Simulation summary

rev-vdW-DF2 gives Ca2Rb2Cl5Br (Cmmm, #65) an elastic Debye temperature of 240.2 K.
AM05 predicts that AlGaIn2As4 (P-42m, #111) has an elastic Debye temperature of 288.9 K.
DFT (r2SCAN) predicts that Ge3C (P-4m2, #115) has an elastic Debye temperature of 473.7 K.
DFT-PBEsol gives ZnBi2SnO6 (R3) an elastic Debye temperature of 269.1 K.